Compound	System	Functional	Remark	Result
silicon (100)-(2×1) with a single fluorine on each dimer atom	etch step (*Si)GeF3 → *SiF + GeF2(g) (GeF2 leaving; once the site has reacted with 2 F2; Ge in place of the reacting Si atom), simulation cell with a 1.18 nm² cross-section parallel to the surface	r2SCAN+rVV10	-	zero-point correction to the activation barrier -0.03 eV; zero-point correction to the reaction energy (to the separated products) -0.05 eV
Si0.5Ge0.5(100)-(2×1), with one Cl on each dimer atom	etch step Cl(g) → Cl (on the site's own Si), with the surface's Ge-Si parted (the first reaction of Cl• near the Si-Si back bond of (*Ge)(*Si)SiCl2; once the site has reacted with 1 Cl2), simulation cell with a 1.22 nm² cross-section parallel to the surface	r2SCAN+rVV10	includes the strain of a crowded layer; its electronic state is in doubt; one random arrangement of the alloy; the etchant has already bound at the start; the saddle may be that of another motion	zero-point correction to the activation barrier (from the start of the path) -0.02 eV
hydroxylated α-Al2O3(0001), with 15.3 bridging OH per nm²	reaction O-H* + Al2Me6 → O-Al2Me5* + CH4 (first ligand exchange), 1.37 nm² cell	r2SCAN+rVV10	-	zero-point correction to the activation barrier (from the adsorbed state) -0.13 eV; zero-point correction to the transition-state energy (relative to the separated reactants) -0.02 eV; zero-point correction to the reaction energy (from the separated reactants to the separated products) -0.07 eV
clean (110) surface of GaAs	reaction PH3(g) → PH2* + H* (dissociative adsorption; PH2 goes to the Ga atom and H to the P atom) at two bonded surface atoms (bare Ga and bare P), cell cross-section 1.35 nm² parallel to the surface	r2SCAN+rVV10	-	zero-point correction to the activation barrier (from the adsorbed state) -0.11 eV; zero-point correction to the transition-state energy (relative to the separated reactants) -0.03 eV; zero-point correction to the adsorption energy before reaction 0.07 eV; zero-point correction to the reaction energy (from the separated reactants to the product) 0.05 eV
Cl/Ge(001)-(2×1), Cl-covered everywhere but the reaction site	reaction SiHCl3(g) → SiCl3* + H* (dissociative adsorption) at the two atoms of one dimer (bare Ge and bare Ge), cell cross-section 2.56 nm² parallel to the surface	r2SCAN+rVV10	-	zero-point correction to the activation barrier (from the adsorbed state) -0.06 eV; zero-point correction to the transition-state energy (relative to the separated reactants) -0.04 eV; zero-point correction to the adsorption energy before reaction 0.02 eV; zero-point correction to the reaction energy (from the separated reactants to the product) 0.01 eV
hydroxylated α-cristobalite SiO2(101) (single silanols, 4.9 OH/nm²)	reaction Si-O-H* + InMe3 → Si-O-InMe2* + CH4 (next cycle's ligand exchange; following O-H* + SiCl4 → O-SiCl3* + HCl and then O-SiCl3* + H2O → O-SiCl2(OH)* + HCl and then O-SiCl2(OH)* + H2O → O-SiCl(OH)2* + HCl and then O-SiCl(OH)2* + H2O → O-Si(OH)3* + HCl; the grafted Si is bonded to one O of the surface), calculated in a cell of 1.63 square nanometers	r2SCAN+rVV10	-	zero-point correction to the activation barrier (from the adsorbed state) -0.11 eV; zero-point correction to the transition-state energy (relative to the separated reactants) -0.06 eV; zero-point correction to the adsorption energy before reaction 0.05 eV; zero-point correction to the reaction energy (from the separated reactants to the separated products) 0.04 eV
amorphous Si2N2O with surface concentrations [NH2] = 1.7 nm⁻², [OH] = 3.4 nm⁻² and [NH] = 3.4 nm⁻²	etch step (*O)Si(OH)3 + H2O(g) → *OH + Si(OH)4(g) (H2O breaking the last Si-O back bond; once the site has reacted with 2 H2O), four-coordinate Si site, Si-O = 1.62/1.62/1.63/1.63 Å in the initial state, 1.62 Å bond dissociates, 1.18 nm² periodic cell	r2SCAN+rVV10	one patch of a glass that a learned potential made; one site of one small amorphous model; the surface is metastable, as it has a lower form	zero-point correction to the activation barrier (from the adsorbed state) -0.06 eV; zero-point correction to the transition-state energy (relative to the separated reactants) 0.05 eV; zero-point correction to the adsorption energy before reaction 0.11 eV
clean Ge(001)-2×1	reaction AsH2C(CH3)3(g) → AsHC(CH3)3* + H* (dissociative adsorption; AsHC(CH3)3 goes to the Ge atom and H to the Sn atom) at neighbouring atoms of two dimers in one row (bare Ge and bare Sn), 2.56 nm² cell	r2SCAN+rVV10	-	zero-point correction to the activation barrier (from the adsorbed state) -0.11 eV; zero-point correction to the transition-state energy (relative to the separated reactants) -0.08 eV; zero-point correction to the adsorption energy before reaction 0.02 eV; zero-point correction to the reaction energy (from the separated reactants to the product) -0.03 eV